Simulation summary

Calculations on the aqueous-phase complex formation equilibrium [Bi(H2O)8]³⁺ + C2H2N3⁻ ⇄ [Bi(C2H3N3)(OH)(H2O)6]²⁺ + H2O (ligand, in any protonation state: 1,2,4-triazole) with PBE0-D3(BJ)/SMD//B3LYP-D4 with 12 explicit outer waters (remark: the same calculation in ωB97M-V/SMD missed its lab check; the method's mean absolute error on like measurements is 2.2 log units) yield a decadic logarithm of the complexation constant at 25 °C of 9.9.
Calculations on the aqueous equilibrium [Bi(H2O)8]³⁺ + NO3⁻ ⇌ [Bi(NO3)(H2O)7]²⁺ + H2O (ligand, in any protonation state: nitrate) with ωB97M-V/SMD//B3LYP-D4 with 12 explicit outer waters (remark: this method missed its lab check; the method's mean absolute error on like measurements is 1.8 log units; a species often fell apart among outer waters) yield a decadic logarithm of the complexation constant at 25 °C of 1.8 and a standard Gibbs free energy change for the reaction at 25 °C of -10.0 kJ mol⁻¹.
Calculations on the aqueous equilibrium [Ru(H2O)6]³⁺ + C6H15NO3 ⇌ [Ru(C6H15NO3)(H2O)3]³⁺ + 3 H2O (ligand, in any protonation state: triethanolamine) with ωB97M-V/C-PCM//B3LYP-D4 with no outer waters (remark: the same calculation in ωB97M-V/SMD missed its lab check) yield a decadic logarithm of the complexation constant at 25 °C of 22.8.
Calculations on the complexation reaction [TiCl4(H2O)2] + Cl⁻ ⇌ [TiCl5(H2O)]⁻ + H2O in aqueous solution with ωB97M-V/SMD//B3LYP-D4 with 12 explicit outer waters plus a DLPNO-CCSD(T) correction found without them (remark: the same calculation in ωB97M-V/SMD missed its lab check; the method's mean absolute error on like measurements is 2.3 log units) yield a decadic logarithm of the complexation constant at 25 °C of -3.1.
With LC-ωPBE-D3(BJ)/SMD//B3LYP-D4 with no outer waters, we obtain for the aqueous equilibrium [Ru(H2O)6]³⁺ + C2H6O7P2²⁻ ⇌ [Ru(C2H6O7P2)(H2O)4]⁺ + 2 H2O (ligand, in any protonation state: 1-hydroxyethane-1,1-diphosphonate) (remark: the same calculation in ωB97M-V/SMD missed its lab check; the method's mean absolute error on like measurements is 8.8 log units) a decadic logarithm of the complexation constant at 25 °C of 26.6.
Calculations on the ligand exchange [Zn(H2O)6]²⁺ + C3H6NO2⁻ ⇄ [Zn(C3H6NO2)(H2O)4]⁺ + 2 H2O in aqueous medium (ligand, in any protonation state: L-alaninate) with ωB97M-V/SMD//B3LYP-D4 with no outer waters (remark: this method missed its lab check; the method's mean absolute error on like measurements is 8.1 log units) yield a decadic logarithm of the complexation constant at 25 °C of 12.9 and a standard Gibbs free energy change for the reaction at 25 °C of -73.4 kJ mol⁻¹.
Calculations on the stepwise complex formation reaction [HfF2(H2O)6]²⁺ + F⁻ ⇌ [HfF3(H2O)5]⁺ + H2O in aqueous medium with r2SCAN-D4/SMD//B3LYP-D4 with no outer waters (remark: the same calculation in ωB97M-V/SMD missed its lab check; the method's mean absolute error on like measurements is 8.8 log units; a structure keeps a stray imaginary mode) yield a decadic logarithm of the complexation constant at 25 °C of 24.8.
Calculations on Cu(C2H8N2)(H2O)+ + C2H8N2 = Cu(C2H8N2)2+ + H2O (aqueous) (ligand, in any protonation state: ethylenediamine) with LC-ωPBE-D3(BJ)/SMD//B3LYP-D4 with no outer waters (remark: the same calculation in ωB97M-V/SMD missed its lab check; the method's mean absolute error on like measurements is 8.8 log units) yield a decadic logarithm of the complexation constant at 25 °C of 9.0.
Calculations on the reaction [Ni(H2O)6]²⁺ + H2PO4⁻ ⇌ [Ni(H2PO4)(H2O)5]⁺ + H2O in aqueous solution (ligand, in any protonation state: phosphate) with r2SCAN-D4/SMD//B3LYP-D4 with no outer waters (remark: the same calculation in ωB97M-V/SMD missed its lab check; the method's mean absolute error on like measurements is 8.8 log units) yield a decadic logarithm of the complexation constant at 25 °C of 6.7.
Calculations on the aqueous-phase complex formation equilibrium [In(H2O)6]³⁺ + C3H3N2⁻ ⇄ [In(C3H4N2)(OH)(H2O)4]²⁺ + H2O (ligand, in any protonation state: pyrazole) with ωB97M-V/SMD//B3LYP-D4 with 12 explicit outer waters plus a DLPNO-CCSD(T) correction found without them (remark: the same calculation in ωB97M-V/SMD missed its lab check; the method's mean absolute error on like measurements is 2.3 log units; a structure keeps a stray imaginary mode) yield a decadic logarithm of the complexation constant at 25 °C of 14.5.
Calculations on the ligand-exchange equilibrium [Sc(H2O)7]³⁺ + C5H7O2⁻ ⇄ [Sc(C5H7O2)(H2O)5]²⁺ + 2 H2O in aqueous medium (ligand, in any protonation state: acetylacetonate) with PBE0-D3(BJ)/SMD//B3LYP-D4 with 12 explicit outer waters (remark: the same calculation in ωB97M-V/SMD missed its lab check; the method's mean absolute error on like measurements is 2.2 log units) yield a decadic logarithm of the complexation constant at 25 °C of 11.3.
Calculations on the reaction [Ga(HO2)(H2O)5]²⁺ + HO2⁻ ⇌ [Ga(HO2)2(H2O)4]⁺ + H2O in aqueous solution (ligand, in any protonation state: peroxide) with PBE0-D3(BJ)/SMD//B3LYP-D4 with 12 explicit outer waters (remark: the same calculation in ωB97M-V/SMD missed its lab check; the method's mean absolute error on like measurements is 2.2 log units) yield a decadic logarithm of the complexation constant at 25 °C of 5.3.
Calculations on the aqueous complexation reaction Au(H2O)2⁺ + C2H4NO2⁻ = Au(C2H4NO2)(H2O)⁰ + H2O (ligand, in any protonation state: glycinate) with LC-ωPBE-D3(BJ)/SMD//B3LYP-D4 with no outer waters (remark: the same calculation in ωB97M-V/SMD missed its lab check; the method's mean absolute error on like measurements is 8.8 log units) yield a decadic logarithm of the complexation constant at 25 °C of 16.2.
Calculations on the ligand-exchange equilibrium [Ce(H2O)8]³⁺ + C5H7O2⁻ ⇄ [Ce(C5H7O2)(H2O)6]²⁺ + 2 H2O in aqueous medium (ligand, in any protonation state: acetylacetonate) with r2SCAN-D4/SMD//B3LYP-D4 with 12 explicit outer waters (remark: the same calculation in ωB97M-V/SMD missed its lab check; the method's mean absolute error on like measurements is 1.9 log units; Ce's f orbital was held fixed, which can move it by several kJ/mol) yield a decadic logarithm of the complexation constant at 25 °C of 8.5.
With PBE0-D3(BJ)/SMD//B3LYP-D4 with no outer waters, we obtain for the aqueous equilibrium [Cu(H2O)6]²⁺ + C4H5NO4²⁻ ⇌ [Cu(C4H5NO4)(H2O)3] + 3 H2O (ligand, in any protonation state: iminodiacetate) (remark: the same calculation in ωB97M-V/SMD missed its lab check; the method's mean absolute error on like measurements is 8.8 log units) a decadic logarithm of the complexation constant at 25 °C of 28.0.
Calculations on the aqueous equilibrium [Ga(H2O)6]³⁺ + P2O7⁴⁻ ⇌ [Ga(HP2O7)(OH)(H2O)3]⁻ + 2 H2O (ligand, in any protonation state: pyrophosphate) with PBE0-D3(BJ)/SMD//B3LYP-D4 with no outer waters (remark: the same calculation in ωB97M-V/SMD missed its lab check; the method's mean absolute error on like measurements is 8.8 log units) yield a decadic logarithm of the complexation constant at 25 °C of 49.1.